With hybrid DFT (HSE06), we obtain for the tetragonal TiTa<sub>2</sub>O<sub>6</sub> (001) surface in No. 136 (13.3 Å film) (remark: doubtful: it includes the strain energy of another functional's geometry) a surface formation energy of 1.44 J/m².
Calculations on the rhombohedral CuAg<sub>3</sub> (11-20) surface in No. 166 (5.6 Å film) with vdW-DF-cx (remark: doubtful: it includes the strain energy of another functional's geometry) yield a surface formation energy of 1.54 J/m².
With r2SCAN+SOC, we obtain for the monoclinic ZrKSe<sub>2</sub>F (010) surface in No. 11 (7.7 Å film) (remark: doubtful: it includes the strain energy of another functional's geometry) a surface formation energy of 0.47 J/m².
With HSEsol, we obtain for the (11-20) surface of AgAlS2 in R-3m (12.3 Å film) (remark: doubtful: it includes the strain energy of another functional's geometry) a surface formation energy of 0.55 J/m².
Calculations on the orthorhombic SnAuCa<sub>4</sub>N<sub>2</sub> (010) surface in No. 38 (3.5 Å film) with hybrid DFT (HSE06) (remark: doubtful: it includes the strain energy of another functional's geometry) yield a surface formation energy of 0.85 J/m².
With DFT (LDA), we obtain for the tetragonal ordered In<sub>0.8</sub>Al<sub>0.2</sub>P (100) surface in No. 119 (8.2 Å film) a surface formation energy of 0.86 J/m².
With DFT (LDA), we obtain for the tetragonal Ga<sub>2</sub>Ti<sub>2</sub>Y (100) surface in No. 139 (4.0 Å film) (remark: doubtful: it includes the strain energy of another functional's geometry) a surface formation energy of 1.77 J/m².
With DFT (LDA), we obtain for the orthorhombic Si<sub>2</sub>CSn (100) surface in No. 42 (5.5 Å film) (remark: doubtful: it includes the strain energy of another functional's geometry) a surface formation energy of 1.27 J/m².
With r2SCAN+SOC, we obtain for the tetragonal Mo<sub>2</sub>Nb (001) surface in No. 139 (14.3 Å film) a surface formation energy of 3.93 J/m².
Calculations on the tetragonal germanium ditelluride (110) surface in No. 122 (12.4 Å film) with hybrid DFT (HSE06) (remark: doubtful: it includes the strain energy of another functional's geometry) yield a surface formation energy of 0.38 J/m².
With SevenNet-0+D3(BJ) (machine-learned potential), we obtain for the monoclinic AgIBr<sub>2</sub> (100) surface in No. 12 (14.7 Å film) a surface formation energy of 0.18 J/m².
With r2SCAN+D3(BJ)-ATM+SOC, we obtain for the cubic ordered Mg<sub>2</sub>Si<sub>0.25</sub>Sn<sub>0.75</sub> (111) surface in No. 221 (3.8 Å film) a surface formation energy of 0.69 J/m².
Calculations on the (101) surface of Ag2HgBr4 in I-42m (5.4 Å film) with DFT (r2SCAN) yield a surface formation energy of 0.11 J/m².
Calculations on the hexagonal YH<sub>3</sub>O<sub>3</sub> (0001) surface in No. 176 (8.7 Å film) with DFT (LDA) (remark: doubtful: it includes the strain energy of another functional's geometry) yield a surface formation energy of 0.91 J/m².
With r2SCAN+SOC, we obtain for the trigonal Ga<sub>2</sub>ZnAu<sub>2</sub>La (11-20) surface in No. 164 (8.7 Å film) a surface formation energy of 1.03 J/m².
With PET-OMat-S (machine-learned potential), we obtain for the rhombohedral CuPd<sub>6</sub>Ba<sub>2</sub>P (11-20) surface in No. 166 (10.2 Å film) a surface formation energy of 0.79 J/m².